With HSE06 hybrid DFT, we obtain for BRh₂Zn [P2₁/m] a mean density of states in a window of roughly ±0.4 eV centred on EF of 0.250 states/eV per atom.